Computed values

When ZrTi2 (space group C2/m) (temperature: 300) is calculated with PET-MAD, anharmonic (SCPH), static frequency at 300 K, on a structure that the potential relaxed and DFT didn't, the static frequency of the lowest Γ-point optical phonon at 300 K from SCPH with a machine-learned potential is 65 cm-1.

We ran PET-MAD, anharmonic (SCPH), static frequency at 300 K, on a structure that the potential relaxed and DFT didn't on ordered Rb0.75Li0.25Br (space group R-3c) (temperature: 300) and found that its static frequency of the lowest Γ-point optical phonon at 300 K from SCPH with a machine-learned potential is 34 cm-1.